DFT results

1. Mn_W in free-standing monolayer 2H-WSe<sub>2</sub>: r2SCAN+rVV10 stable charge state at midgap Fermi level 0.00 e
2. the aqueous cleavage of the Si-O bond of Si(CH3)(OH)2-OH (a cluster model of a low-k organosilicate) by HF2⁻, 3 further explicit waters, etchant at 1 mol/L, associative path: LC-ωPBE-D3(BJ)/SMD//B3LYP-D4 (remark: this method missed its lab check; the change with temperature is unreliable) log10 of the per-bond transition state theory rate in s⁻¹ at 80 °C in 1 M etchant 0.8
3. clean Mo(110) surface, reaction [C3H5O]* + MoCl5 → Cl* + [C3H5O]MoCl4* at a full inhibitor layer of acetone (bound by acetone → C3H5O* + ½ H2; 4.6 per nm²), at a gas pressure of 10 Pa, in a 1.54 nm² simulation cell: transition-state theory on rev-vdW-DF2//r2SCAN+rVV10 (remark: not checked against measurements; each molecule is taken to wait as the bound ion; from a constrained structure, not a true saddle; the adsorbed precursor is ionized, so this holds only at about one per cell; the top may be a constrained point on the way into the layer; with estimated vibrations) Arrhenius activation energy of the surface reaction starting from the adsorbed state at 400 °C 0.37 eV, decadic logarithm of the rate coefficient in s⁻¹ for reaction out of the adsorbed state at 400 °C 9.2, log10(r<sub>fwd</sub> / s⁻¹) per site at 400 °C, reverse reaction neglected 4.1
4. dipolar dissociation (DD) channel e⁻ + SiCl<sub>2</sub> → Cl⁻ + [SiCl]⁺ + e⁻ (gas phase): PBE0-D3(BJ)//ωB97X-D3(BJ) (remark: not checked against measurements) minimum energy thermochemically required for the reaction at 0 K 8.33 eV
5. isolated W adatom on clean Ta-terminated θ-TaN(0001): rev-vdW-DF2 (remark: the same calculation in r2SCAN+rVV10 missed its lab check on barriers) lowest hopping diffusion barrier 0.333 eV
6. D022 Al3Ta(112) with a flat, clean surface, primitive surface mesh: r2SCAN + Boltzmann transport (remark: this method missed its lab check on pure metals) drift-momentum loss fraction 1 − p on electron scattering (specular = 0) 0.677, ⟨Δρ·d⟩ per surface, average over current directions, thick film 79.00 μΩ cm nm, thickness-normalized surface resistivity contribution, Δρ·t per surface, thick film, [11-1] current direction 105.87 μΩ cm nm, thickness-normalized surface resistivity contribution, Δρ·t per surface, thick film, [1-10] current direction 52.34 μΩ cm nm, drift-momentum loss fraction 1 − p on electron scattering, as calculated before relaxation (specular = 0) 0.670, thickness-normalised excess resistivity Δρ·d for one surface of a thick film, 100% diffuse scattering 116.72 μΩ cm nm
7. Cl solute at the fcc Rh Σ3 (112)[1-10] STGB, 1.41 solutes per nm² of boundary: RPBE (remark: the same calculation in r2SCAN missed its lab check) segregation energy at the most stable site, relative to the most stable site in bulk Rh (negative = bound) -1.04 eV
8. anatase TiO2 [I41/amd], Cu on Ti's site, charge +1, spin 2, about Cs symmetry, nucleus: O with 1 Cu at 1.97 Å and 2 Ti at 2.09 to 2.28 Å, 1.97 Å from the atom with the most spin: r2SCAN on HSE06 geometries (remark: a lower, rearranged state exists) ¹⁷O quadrupole coupling constant -12.6 MHz, spin density integrated over the atom's Voronoi cell 0.968 electrons
9. amorphous In-Ga-Zn-O (In:Ga:Zn = 1:2:1), Zn atom (neighbours O at 1.95, 2.03 and 2.04 Å; H at 1.73 Å; nearest metal Zn at 2.81 Å; 1.73 Å from the defect) at an O vacancy holding one H (charge 0; as H on metal; the missing O was bonded to 1 In and 2 Zn; nearest metals Zn at 1.8 Å, Zn at 1.8 Å, In at 2.6 Å, Ga at 3.3 Å and Ga at 3.7 Å): LAK on r2SCAN geometries (remark: not checked against measurements; a learned potential made the glass; the isotropic part lacks core polarization; this form is never the stable one in HSE06) a<sub>iso</sub>(⁶⁷Zn) -11.9 MHz, ⁶⁷Zn hyperfine principal value (smallest in magnitude) -9.8 MHz, ⁶⁷Zn hyperfine principal value (intermediate in magnitude) -12.3 MHz, largest-magnitude principal component of the zinc-67 hyperfine interaction -13.5 MHz
10. underdense amorphous InGaZnO<sub>4</sub> of density 4.75 g/cm³, 10 non-hydroxyl O atoms (those within 4 Å of the defect) at interstitial H (charge -1; as a hydroxyl; nearest metals Zn at 2.6 Å, In at 2.8 Å, In at 2.8 Å, Zn at 2.9 Å and Zn at 3.1 Å): r2SCAN (remark: not checked against measurements; a learned potential made the glass; it may ionize in a larger cell; metals trap two of the electrons, and in HSE06 such forms are almost never as stable as charge +1; without the cell's charged background, about 0.2 eV higher per unit of positive charge) mean initial-state O 1s core-level shift (CLS) in binding energy vs. the same atoms without the defect -0.16 eV
11. bare monoclinic-phase HfO<sub>2</sub> (-111) substrate, C atom (in C4H12NSi; bonded to N and 3 C) of reacted SiH2(NHtBu)2 (split into C4H12NSi (on Hf and O) and C4H10N (on Hf)), adsorption density 0.76 nm⁻²: r2SCAN ΔSCF on r2SCAN+rVV10 geometries (remark: its lab check passed, but had no case like this; other products may be lower) C 1s binding energy (referenced to the vacuum level of the adsorbate-free surface, calibrated to one measured line) 291.95 eV
12. surface reaction SiHCl<sub>3</sub>* → SiCl<sub>3</sub>* + H* on the Ni-terminated δ-Ni<sub>2</sub>Si(100) surface (axes b < a < c): RPBE//rev-vdW-DF2 (remark: not checked against measurements) ΔE<sub>rxn</sub> (species adsorbed separately) -0.23 eV
13. vacuum-separated HfO<sub>2</sub> (101) slab containing 6 cation planes and constructed from the tetragonal structure (space group P42/nmc), indexed using lattice constants 3.6 × 3.6 × 5.2 Å, uncoated, 1 V_O and 2 Hf-site Dy per lateral cell of 45 Å², dopants confined to the second cation plane from the top: r2SCAN+rVV10 (remark: this method missed its lab check; the doped film is only metastable; the doped film is only metastable with the dopants in the middle) segregation energy from the film's middle (negative if favorable) -0.493 eV per Dy
14. gas-phase reaction AlH2Et → AlH + C2H6: ωB97M(2)//PBE0-D3(BJ) (remark: not checked against measurements) ΔH‡_298K for a single step 254.9 kJ mol⁻¹
15. titanium at the coincidence-lattice interface of copper (111) with the (0001) face of β-phase Si<sub>3</sub>N<sub>4</sub>, one solute per 0.50 nm² of interface, lattice-matched at 9:1 surface cells with a 0° twist, mismatch strain of -0.3% and -0.3% taken up by Si<sub>3</sub>N<sub>4</sub>: RPBE (remark: the same calculation in r2SCAN missed its lab check; an idealized interface, with no sites tried inside the Si3N4; the conductor would break within itself first; the fracture surfaces are metastable) Rice-Wang change in work of separation per solute atom, solute on the Cu fracture surface (negative if embrittling) 0.87 eV
16. Pca2_1 HfO<sub>2</sub>:(La,Ce) with 6.25% La and 3.12% Ce on the cation sublattice and 1.56% charge-compensating V_O on the O sublattice, unstressed, one Hf<sub>29</sub>La<sub>2</sub>CeO<sub>63</sub> special quasi-random structure, single-domain, long axis labelled 1, positive 3 along the polarization relative to the fluorite parent phase: HSE06 (remark: not checked against measurements) piezoelectric stress constant e33 -1.41 C/m², piezoelectric stress constant e31 -1.77 C/m², piezoelectric stress constant e32 -1.37 C/m², piezoelectric stress constant e15 -0.34 C/m², piezoelectric stress constant e24 0.50 C/m²
17. a vacancy of W beside a vacancy of S in free-standing monolayer 2H-WS2: r2SCAN+rVV10 (remark: such values missed their lab check) charge-state transition level (+1/0) referenced to the VBM -0.21 eV, charge-state transition level (+1/0) under the CBM 2.19 eV, Fermi-level position of the +1/0 charge-state transition, with the vacuum level as zero -6.17 eV, charge-state transition level (0/−1) referenced to the VBM 1.24 eV, charge-state transition level (0/−1) under the CBM 0.74 eV, Fermi-level position of the 0/-1 charge-state transition, with the vacuum level as zero -4.71 eV
18. amorphous In-Ga-Zn-O (In:Ga:Zn = 2:1:1), metal atom (of those within 4 Å) whose 1s level changes most at interstitial H (charge +1): HSE06 ΔSCF on r2SCAN geometries (remark: not checked against measurements; a learned potential made the glass; without the cell's charged background, about 0.2 eV higher per unit of positive charge; some sites aren't minima in HSE06; some sites include a lasting rearrangement of the glass) avg. ΔBE(Zn 2p) (6 Zn sites, vs. mean Zn BE of the defect-free film) 0.30 eV, min. ΔBE(Zn 2p) (6 Zn sites, vs. mean Zn BE of the defect-free film) 0.11 eV, highest Zn 2p core-level shift among 6 Zn sites, relative to the mean Zn 2p binding energy of the defect-free film 0.72 eV
19. vapor-phase oxidative addition (OA) step RhCl(CO)<sub>2</sub> + Si<sub>2</sub>H<sub>6</sub> → Rh(SiH<sub>3</sub>)<sub>2</sub>Cl(CO)<sub>2</sub>: CCSD(T)//ωB97X-D3(BJ) (remark: the same calculation in ωB97M-V missed its lab check on transition metals' reaction enthalpies) ΔH of reaction at 298 K -127.1 kJ mol⁻¹
20. C54 TiSi2(001) roughened by a compact island of about half a monolayer of its own atoms, 157 Å² surface cell, with a the shortest axis and c the longest: r2SCAN (remark: not checked against measurements; the bare face reconstructs in this cell) fraction of reflected electrons with conserved in-plane wavevector 0.33, proportion of electrons scattered into another band on reflection 0.54
21. cubic TiN [No. 225], pure shear stress on the (111) plane in the [-1-12] direction: r2SCAN true shear stress at a shear strain of 1.4% 3.10 GPa, true shear stress at a shear strain of 3.5% 7.54 GPa, true shear stress at a shear strain of 7% 14.2 GPa, true shear stress at a shear strain of 10.5% 20.0 GPa, true shear stress at a shear strain of 14% 24.9 GPa
22. H-terminated Si(110) except at the reaction site, reaction SiH3CH3(g) → SiH2CH3* + H* (dissociative adsorption) at two bonded surface atoms (bare Ge and bare Ge), 1.25 nm² slab cell: HSE06-D3(BJ)//r2SCAN+rVV10 (remark: r2SCAN+rVV10 missed its lab check on barriers) activation barrier from the adsorbed state 0.74 eV, E<sub>TS</sub> relative to separated reactants 0.18 eV, barrier for the reverse reaction 2.10 eV, effective energy barrier (largest climb from any state to any later state on the path) 0.74 eV
23. self-trapped holes (a peroxide at charge +2) in amorphous In-Ga oxide (In:Ga = 2:1), on atoms within a few Å of an O site at the top of the valence band, originally bonded to In at 2.14 Å, In at 2.19 Å, In at 2.20 Å, In at 2.27 Å: HISS (remark: a learned potential made the glass; not checked against measurements, and a related check on crystals missed; a single hole may be bound too weakly; one site in one model) effective Hubbard correlation energy U of the defect -0.85 eV
24. the gas-phase dissociation Ir(Me-amd)(C2H4)2⁻ → Ir(C2H4)2 + Me-amd⁻, Me-amd: N,N'-dimethylacetamidinato: ωB97M-V//ωB97X-D3(BJ) (remark: not checked against measurements) 0 K dissociation energy 1.73 eV
25. clean W(110) surface, HfCl4 adsorbed on a full inhibitor layer of butyl(dimethylamino)dimethylsilane (bound by SiMe2(nBu)(NMe2) → SiC8H20N* + ½ H2; 2.0 per nm²), less one molecule per cell,, at a gas pressure of 10 Pa, in a 1.48 nm² simulation cell: transition-state theory on r2SCAN+rVV10 (remark: not checked against measurements; it binds more strongly between the inhibitors; with estimated vibrations) log10 of the equilibrium fractional coverage by the intact molecule at 250 °C, ignoring reactions -7.8
26. N impurity at the hcp Ru (10-13)[1-210] symmetric tilt GB, interstitial site, solute coverage 1.5 atoms/nm²: r2SCAN + Landauer transport (remark: this method missed its lab check on pure metals' clean boundaries; may not be converged) additional specific resistance due to the solute 0.041 fΩ m², specific resistance 0.360 fΩ m², mean electron reflection probability 38.8 %, ballistic Landauer conductance per unit area 1.079 ×10¹⁵ S/m²
27. neutral As atom interacting with a neutral La atom in vacuum, putative electronic ground state: scalar-relativistic r2SCAN E(next) − E(lowest) for the electron configurations found at R = 2 Å 0.46 eV, E(next) − E(lowest) for the electron configurations found at R = 2.2 Å 0.63 eV
28. hexagonal Be [No. 194], cleavage along the (10-11) plane, cut across the 1.43 Å interlayer gap: RPBE on rescaled r2SCAN geometries (remark: not checked against measurements) work of cleavage into two relaxed (1×1) surfaces 3.53 J/m2, rigid decohesion energy (sum over both surfaces, no relaxation) 3.63 J/m2, critical stress σ<sub>c</sub> for rigid cleavage, estimated at the r²SCAN peak-stress opening 34.4 GPa
29. wurtzite Al0.67Sc0.33N with Ga on 50% of the cation sites, stress-free, one quasi-random Ga24Sc16Al8N48 cell, uniform polarization reversal through the layered hexagonal structure: LDA spontaneous polarization P<sub>s</sub> (half the switched charge along c) 117.7 μC cm⁻²
30. AlEt3 adsorbed on bare rutile SnO2(110), 0.78 intact molecules per nm²: r2SCAN+rVV10 (remark: the gap nearly closes, so it's sensitive to the cell and method; at best metastable, as a reacted form is lower in r2SCAN+rVV10) shortest Al(adsorbate)-O(surface) bond length 1.77 Å, largest change in Al–C bond distance upon adsorption 0.317 Å, largest Δr(C–C) upon adsorption -0.054 Å, largest change in C–H bond distance upon adsorption 0.014 Å
31. N-adsorbed Cu(110) (θ = 1.4 N/nm², initially adsorbate-free surface), reaction 1/2 N2(g) → N(surface), lateral cell area of 0.72 nm²: RPBE//r2SCAN+rVV10 (remark: r2SCAN+rVV10 missed its lab check) mean energy of reaction for building up this coverage from zero 1.31 eV
32. the aqueous cleavage of the Si-C bond of Si(OH)3-CH2SiH3 (a cluster model of SiC or SiCO) by water, no further explicit waters, etchant at 1 mol/L, direct path with no adduct: DLPNO-CCSD(T)/CBS//B3LYP-D4 plus ωB97M-V/SMD solvation (remark: this method missed its lab check; the change with temperature is unreliable) log₁₀(k<sub>TST</sub>/s⁻¹) per bond (pure H₂O, 80 °C) -19.7, log₁₀(k<sub>TST</sub>/s⁻¹) per bond (pure H₂O, 160 °C) -14.6